We ran r²SCAN + spin-orbit coupling on hole carriers in PtIn₆Si₂O₉ (space group Fm3̄m, no. 225) and found that its absolute Seebeck coefficient S(T = 900 K) at doping level N = 1e+18 cm⁻³ is 812 uV/K, its absolute Seebeck coefficient S(T = 900 K) at doping level N = 1e+19 cm⁻³ is 614 uV/K, its absolute Seebeck coefficient S(T = 900 K) at doping level N = 1e+20 cm⁻³ is 415 uV/K and its absolute Seebeck coefficient S(T = 900 K) at doping level N = 1e+21 cm⁻³ is 215 uV/K.

When CaTi(BO₃)₂ (space group R3̄, no. 148) (calculated at 300 K) is calculated with r²SCAN, the median mean free path of heat carriers is 22 nm, the median group velocity of heat-carrying phonons is 3.9 km/s and the median phonon lifetime (heat-carrying modes) is 4.7 ps.

We ran r²SCAN + spin-orbit coupling on hole carriers in lanthanum rhodate (LaRhO₃) (space group Pnma, no. 62) (remark: The undoped crystal's own electrons and holes change the coefficient by 10 μV/K or more up to 10¹⁸ per cm³ at 600 K and up to 10¹⁹ at 900 K, and the second set's often at heavier doping and lower temperature too. Those values, of which some even have their sign reversed, hang on the gap, and on giving electrons and holes the same relaxation time. r2SCAN usually makes a gap too narrow. HSE06 gives these bands a gap of 2.12 eV) and found that its (PF/τ)_max (300 K) is 7.4 ×10¹⁰ W/(m K² s), its (PF/τ)_max (600 K) is 21 ×10¹⁰ W/(m K² s) and its (PF/τ)_max (900 K) is 30 ×10¹⁰ W/(m K² s).

We ran r²SCAN + spin-orbit coupling on negative charge carriers (e⁻) in BaGe₂As₂ (space group P4₂mc, no. 105) (remark: The undoped crystal's own electrons and holes change the coefficient by 10 μV/K or more up to 10¹⁸ per cm³ at 600 K and up to 10¹⁹ at 900 K, and the second set's often at heavier doping and lower temperature too. Those values hang on the gap, and on giving electrons and holes the same relaxation time. r2SCAN usually makes a gap too narrow. HSE06 gives these bands a gap of 0.69 eV) and found that its absolute Seebeck coefficient S(T = 300 K) at doping level N = 1e+18 cm⁻³ is -466 uV/K, its absolute Seebeck coefficient S(T = 300 K) at doping level N = 1e+19 cm⁻³ is -273 uV/K, its absolute Seebeck coefficient S(T = 300 K) at doping level N = 1e+20 cm⁻³ is -115 uV/K and its absolute Seebeck coefficient S(T = 300 K) at doping level N = 1e+21 cm⁻³ is -24 uV/K.